Simulation summary

crystal & system & theory & remark & result \\
\hline
In-Ga-Zn oxide (amorphous, 1:1:2 metal atomic ratio) & Zn atom (bonded to 4 O at 1.90 to 2.03 Å), defect-free, quenched sample 4 & r2SCAN with semicore states & such values missed their lab check; a learned potential made the glass; the sign means little, as η is near 1 & C_Q(⁶⁷Zn) -18.3 MHz \\
a-SiO$_2$ slab with 4.1 surface OH per nm² & reaction RuCpEt(CO)2 → Ru(C5H5)Et(CO)* + CO (RuCpEt(CO)2 = dicarbonyl(cyclopentadienyl)(ethyl)ruthenium), 1.45 nm² cell & optB88-vdW//r2SCAN+rVV10 & r2SCAN+rVV10 missed its lab check on barriers; one patch of a glass that a learned potential made; the slab has a lower form & barrier height measured from the adsorbed state 2.34 eV; E$_{TS}$ relative to the separated reactants 1.02 eV \\
Ru(0001), with a quarter layer of O in hcp hollows (2×2) & O atom (in OH; bonded to H, and to 2 Ru of the surface) of the adsorbed product of the step H2O → OH* + H* (H2O dissociates at a bond to H), coverage 0.99 per nm² & r2SCAN ΔSCF on r2SCAN+rVV10 geometries & not checked against measurements; the product may have lower forms & E$_B$(O 1s) + Φ(adsorbate-free surface) − E$_B$(O 1s of O bonded to 2 H in gas-phase H$_2$O) -3.91 eV; initial-state contribution to ΔCEBE(O 1s) w.r.t. O bonded to 2 H in an isolated H$_2$O molecule, with the work function φ of the adsorbate-free slab added 1.42 eV; screening contribution to the O 1s binding energy shift with respect to O bound to 2 H in gaseous H$_2$O, with the work function of the adsorbate-free surface added -5.33 eV \\
t-HfO$_2$ (100) slab in vacuum (P42/nmc, 8 cation layers) & indexed on a 3.6 × 3.6 × 5.2 Å cell, with 3 HF taken up on each face per 37 Å² cell & r2SCAN+rVV10 & not checked against measurements; it may have no barrier to the lower form; only metastable & cation interlayer distance d_1,2, counted from the surface and averaged over the two sides of the slab 1.675 Å; cation interlayer distance d_2,3, counted from the surface and averaged over the two sides of the slab 1.845 Å; cation interlayer distance d_3,4, counted from the surface and averaged over the two sides of the slab 1.770 Å; cation interlayer distance d_4,5, counted from the surface and averaged over the two sides of the slab 1.791 Å \\